GGA-PBEsol run on In2Ga3Al3N8 (Pm), +3.38% shear deformation between [001] and [010] finished: computed minimum vertical band gap = 0.941 eV
GGA-PBE run on InAlSb2 (P3m1) finished: computed minimum vertical band gap = 0.176 eV